First-principles data

r²SCAN+rVV10 run on amorphous SiO2 with 1.4 free OH per nm², etch step (*O)2SiF2 + HF(g) → (*O)SiF3 + *OH (HF breaking the Si-O back bond, with a neighbouring group of the surface as the proton's relay; once the site has reacted with 1 HF), at the Si that starts bonded to F at 1.58, F at 1.58, O at 1.59 and O at 1.61 Å, whose 1.61 Å bond breaks, 1.45 nm² cell (remark: this method missed its lab check on barriers; a higher saddle may lie on the way; one patch of a glass that a learned potential made; one site of one small amorphous model; other bonds change too; the surface is metastable, as it has a lower form) finished: activation energy from the adsorbed state = 1.17 eV, ΔETS vs. isolated reactants = 0.61 eV, Ea,rev = 1.50 eV, effective barrier (largest energy rise from an earlier to a later state along the pathway) = 1.17 eV
HSE06-D3(BJ)//r²SCAN+rVV10 with a CCSD(T) cluster correction run on otherwise hydrogen-terminated Ge(110) surface, reaction I* + H* → HI(g) (recombinative desorption) at two bonded surface atoms (Ge-I and Ge-H), 1.36 nm² supercell (remark: r2SCAN+rVV10 missed its lab check on barriers) finished: Ea = 2.10 eV, Eb,rev referenced to the adsorbed products = 0.05 eV, overall reaction barrier, maximum energy rise from any state to a subsequent state, including product desorption = 2.50 eV
rev-vdW-DF2//r²SCAN+rVV10 run on otherwise H-covered Si(001)-2×1, reaction SiH3Cl(g) → SiH2Cl* + H* (dissociative adsorption) at neighbouring atoms of two dimers in one row (bare Si and bare Si), 2.36 nm² cell (remark: r2SCAN+rVV10 missed its lab check on barriers; a barrierless path may exist) finished: activation energy from the adsorbed state = -0.07 eV, energy of the transition state above the separated reactants = -0.48 eV, Ea,rev = 2.03 eV, overall reaction barrier, maximum energy rise from any state to a subsequent state = 0.00 eV
HSE06-D3(BJ)//r²SCAN+rVV10 run on β-Si3N4(0001) (NH2: 6.0/nm², NH: 6.0/nm²), reaction N-Zr(NMe2)3* + N2H4 → N-Zr(NMe2)2(NHNH2)* + HNMe2 (co-reactant's ligand exchange; following N-H* + Zr(NMe2)4 → N-Zr(NMe2)3* + HNMe2; the grafted Zr is bonded to one NH and one NH2 of the surface), cell area 1.50 nm² (remark: r2SCAN+rVV10 missed its lab check on barriers) finished: activation energy from the adsorbed state = 1.14 eV, ΔETS (vs. separated reactants) = 0.28 eV, reverse activation barrier Ea,r with respect to the adsorbed products = 0.43 eV
HSE06-D3(BJ)//r²SCAN+rVV10 run on otherwise clean Si(001)-2×1, with its top layer of Ge, reaction SnH2* → SnH* + H* (decomposition of an adsorbed fragment; the group's H moves to a surface Ge atom that is two bonds from its site) bridging the two atoms of one dimer (Ge and Ge), 2.36 nm² cell (remark: r2SCAN+rVV10 missed its lab check on barriers) finished: Ea = 0.58 eV, Ea,rev = 1.04 eV
rev-vdW-DF2//r²SCAN+rVV10 run on hydroxylated α-Al2O3(0001), with 15.3 bridging OH per nm², reaction O-H* + Cu(hfac)(vtms) → O-Cu(vtms)* + Hhfac (first ligand exchange; vtms = vinyltrimethylsilane), 1.37 nm² cell (remark: r2SCAN+rVV10 missed its lab check on barriers; a higher saddle may lie on the way; no saddle was found) finished: activation energy from the adsorbed state = 2.00 eV, effective barrier with desorption included (largest climb from any state to a later one along the reaction path) = 2.00 eV